Calculations on KRbSb2S4 (space group C2) with DFT-HSE06 yield a theoretical minimum direct energy gap of 2.514 eV.
Experimentally, AlAsO4 (trigonal, P3121) has a refractive index of 1.596 (at 589.6 nm). With DFT-PBEsol, we obtain for aluminum orthoarsenate (space group F-43m) a min. optical phonon freq. at Γ (imag. as negative) of -112.6 cm^-1, a mean high-frequency relative permittivity of 2.130, an orientationally averaged refractive index in the long-wavelength limit of 1.460 and a birefringence (ne − no) of 0.000.
With MACE-MPA-0 (machine-learned potential), we obtain for HfVW2 intermetallic (space group Cmmm) a shear modulus (VRH average) of 71.43 GPa, a Young's modulus (Voigt–Reuss–Hill average) of 194.4 GPa, a ν_VRH of 0.360, a polycrystalline longitudinal elastic wave velocity vl of 4.707 km/s, a polycrystalline transverse sound velocity of 2.198 km/s and a Debye temperature derived from elastic moduli of 287.9 K.
Calculations on Sb4Al3PAs6 (space group R3m) with TM yield a V/N of 28.7 Å³/atom.
Calculations on FeCo2Al4 (space group I4/mmm) with DFT-PBEsol yield a theoretical band-gap energy of 0.00 eV.
Calculations on BaSr2H3O3Br3 (space group R3) with DFT-PBEsol yield a direction-averaged hole mass mh (harmonic mean) of 1.005 mₑ, a shear modulus (VRH average) of 11.25 GPa, a Young's modulus (Voigt–Reuss–Hill average) of 30.38 GPa, a frequency of the highest optical mode at Γ in the computed cell of 3572 cm^-1, an energy of mixing ΔE_mix (reference states: SrHOBr and BaHOBr, both in space group P3m1) of -3.297 meV per atom and a ν_VRH of 0.350.
With DFT-r2SCAN, we obtain for V3C2N (space group Immm) (+1.5% (001) biaxial strain) a V/N of 9.0 Å³/atom.
With DFT-HSE06, we obtain for LuTi2Ga4 intermetallic (space group I4/mmm) a theoretical band-gap energy of 0.00 eV.